Computed values

Calculations on InYBa2O5(010) surface [Ima2, orthorhombic] with r2SCAN meta-GGA yield a surface energy per unit area of 0.99 J/m^2.

Calculations on Al19Cu6Se32(110) surface [P-4, tetragonal] with r2SCAN meta-GGA yield a surface energy per unit area of 0.56 J/m^2.

With r2SCAN meta-GGA, we obtain for Be2Cu2Ni(310) surface [P4/mbm, tetragonal] (spin-unpolarized) a surface energy per unit area of 1.90 J/m^2.

Calculations on CaSrNaNF2(01-12) surface [P3m1, trigonal] with r2SCAN meta-GGA yield a surface energy per unit area of 0.49 J/m^2.

Calculations on TaAl3O7(100) surface [P-1, triclinic] with r2SCAN meta-GGA yield a surface energy per unit area of 1.07 J/m^2.

With r2SCAN meta-GGA, we obtain for Sc4LaO6(130) surface [Cmcm, orthorhombic] a surface energy per unit area of 1.03 J/m^2.

Calculations on the (010) surface of Mo2P [P21/m] with r2SCAN meta-GGA yield a surface energy per unit area of 2.32 J/m^2.

With r2SCAN meta-GGA, we obtain for ordered ZrSe1.5S1.5(102) surface [P21/m, monoclinic] a surface energy per unit area of 0.19 J/m^2.

Calculations on the (111) surface of IrSiTe [Fdd2] with r2SCAN+rVV10 (remark: may be polar) yield a surface energy per unit area of 1.34 J/m^2.

With r2SCAN meta-GGA, we obtain for Al6AgLi(211) surface [Fm-3m, cubic] a surface energy per unit area of 0.89 J/m^2.

With r2SCAN+D4, we obtain for GaGe2Si15Te2(010) surface [Cmc21, orthorhombic] a surface energy per unit area of 1.40 J/m^2.

Calculations on the (001) surface of WMoO6 [P-1] with r2SCAN+U+rVV10 yield a surface energy per unit area of 0.46 J/m^2.